DFT results

Formula  Symmetry  Case  Functional  Remark  Isotropic hf interaction constant a of ⁶⁹Ga [MHz]  b(⁶⁹Ga) (axial hf term, A∥ = a + 2b) [MHz]
wurtzite GaN  P63mc  Mn on Ga's site next to interstitial Be, charge +2, spin 2, about Cs symmetry, nucleus: Ga with 4 N at 1.94 to 1.98 Å, 3.15 Å from the atom with the most spin, mean of 2 alike  r2SCAN on HSE06 geometries  the isotropic part lacks core polarization; in a test radical the isotropic part was over 25% off the all-electron value  11.0  0.59